Calculated properties

crystal  symmetry  method  net magnetic moment μ [μB/atom]
V4MgCaO10  Amm2  vdW-DF-cx  0.2